Simulation summary

## Na2PdSe2(100) surface (Cmc21), 7.4 Å film
MACE-MPA-0 (machine-learned potential) results
surface formation energy: 0.72 J/m^2

## SrTiVO5 (C2/c), neutral Ti-on-vanadium antisite defect (Ti_{V}), 32-atom cell
AM05 results
average DOS within approximately ±0.4 eV of the Fermi level: 0.328 states/eV per atom
spin polarization near the Fermi level: 58.00 %
total magnetic moment per cell: 2.902 μ_B
maximum local spin moment: 0.677 μ_B

## GaAlGe, (110) film, about 11 Å thick (on the ordered crystal's own axes)
PBEsol results
E_vac − E_F: 4.36 eV

## Y2Ta2C3(001) surface (C2/m), 16.3 Å film
OFR2 results
remark: doubtful: it includes the strain energy of another functional's geometry
surface formation energy: 1.90 J/m^2

## Ba2PdAu6Si(10-10) surface (R-3m), 7.6 Å film
HSE06 results
average DOS within approximately ±0.2 eV of the Fermi level: 0.228 states/eV per atom

## NbPtGe (P-6m2), neutral Nb-site vacancy (V_{Nb}), 36-atom cell, from the pure elements
r2SCAN results
ΔE_f: 0.41 eV

## Pt3Ni (I4/mmm)
PBEsol results
net spin moment: 0.26 μ_B/atom

## Hf2V3Pt (R-3m), neutral Pt vacancy, 24-atom cell
r2SCAN+rVV10+SOC results
average DOS within approximately ±0.4 eV of the Fermi level: 0.979 states/eV per atom

## Mg12CSe11 (P1), close pair
PBEsol results
total magnetic moment per cell: 4 μ_B
maximum local spin moment: 1.201 μ_B

## PdCuSn2 (P-3m1)
HSE06 results
average DOS within approximately ±0.2 eV of the Fermi level: 0.269 states/eV per atom
mean Fermi speed: 12.52 10⁵ m/s

## V2CS2 (P-3m1), neutral S-on-C antisite defect (S_{C}), 35-atom cell, from the pure elements
TM results
remark: doubtful: it includes the strain energy of another functional's geometry
ΔE_f: 0.76 eV

## Au3TaS4 (P-43m)
EV93 results
effective mass of electrons: 0.28 m0